First-principles data

crystal  system  theory  unpaired electron count at charge +2  unpaired electron count at charge +1  unpaired electron count at charge 0  unpaired electron count at charge -1  unpaired electron count at charge -2
cubic double perovskite NbAlSr2O6  niobium-site vanadium  r²SCAN with HSE06 band edges  0.00  1  0.00  1  2